{"compound": "amorphous InGaZnO4 with a low mass density of 5.24 g cm⁻³", "system": "O atom (neighbours Zn at 1.90 Å (which has 4 O), In at 2.02 Å (4 O), In at 2.18 Å (6 O); 2.43 Å from the defect) at interstitial H (charge 0; as H on metal; nearest metals Zn at 1.8 Å, In at 2.4 Å, Zn at 2.6 Å, In at 2.7 Å and Zn at 2.8 Å)", "method": "HSE06 on r2SCAN geometries", "remark": "a learned potential made the glass; the structure isn't a minimum in HSE06; this form is never the stable one in HSE06", "net s spin on the atom (in its PAW sphere) [electrons]": 0.003, "net p spin on the atom (in its PAW sphere) [electrons]": 0.154}
{"compound": "amorphous Ga2O3", "system": "O atom (neighbours Ga at 1.85 Å (which has 3 O), Ga at 1.91 Å (5 O), Ga at 1.95 Å (5 O); 2.91 Å from the defect) at an O vacancy (charge +1; the missing O was bonded to 3 Ga; nearest metals Ga at 1.7 Å, Ga at 2.0 Å, Ga at 2.3 Å, Ga at 3.1 Å and Ga at 3.6 Å)", "method": "HSE06 on r2SCAN geometries", "remark": "a learned potential made the glass; this form is never the stable one in HSE06", "net s spin on the atom (in its PAW sphere) [electrons]": 0.006, "net p spin on the atom (in its PAW sphere) [electrons]": 0.054}
{"compound": "amorphous Ga-Zn oxide (Ga:Zn = 2:1)", "system": "Ga atom (neighbours O at 1.84, 1.85 and 1.97 Å; nearest metal Zn at 2.80 Å; 2.26 Å from the defect) with the most spin in its sphere at an O vacancy (charge +1; the missing O was bonded to 2 Ga and 2 Zn; nearest metals Ga at 2.2 Å, Ga at 2.3 Å, Zn at 2.4 Å, Zn at 2.6 Å and Ga at 3.5 Å)", "method": "DFT (r2SCAN)", "remark": "a learned potential made the glass; this form is never the stable one in HSE06", "net s spin on the atom (in its PAW sphere) [electrons]": 0.111, "net p spin on the atom (in its PAW sphere) [electrons]": 0.106, "net d spin on the atom (in its PAW sphere) [electrons]": 0.010}
{"compound": "amorphous InGaZnO_x (In/Ga/Zn molar ratio 1/3/6)", "system": "In atom (neighbours O at 2.07, 2.11, 2.20, 2.21, 2.26 and 2.32 Å; nearest metal Ga at 2.94 Å; 3.72 Å from the defect) at an O vacancy (charge +1; the missing O was bonded to 2 Ga and 1 Zn; nearest metals Ga at 1.5 Å, Ga at 1.6 Å, Zn at 3.0 Å, Zn at 3.1 Å and Zn at 3.5 Å)", "method": "HSE06 on r2SCAN geometries", "remark": "a learned potential made the glass; this form is never the stable one in HSE06", "net s spin on the atom (in its PAW sphere) [electrons]": 0.002, "net p spin on the atom (in its PAW sphere) [electrons]": 0.001, "net d spin on the atom (in its PAW sphere) [electrons]": 0.000}